## AuAg4Sn (C2/m, #12)
WC results
DOS within ~0.2 eV of EF: 0.274 states/eV per atom

## CaBi2O6 (P-31m, #162)
PET-OMAD-S (machine-learned potential) results
mean atomic volume: 14.7 Å3/atom